Crystal & Symmetry & Functional & Remark & Compression modulus [GPa] \\
\hline
MnNi2O4 & Fd-3m & SevenNet-l3i5 (machine-learned potential) & not the ground state & 149 \\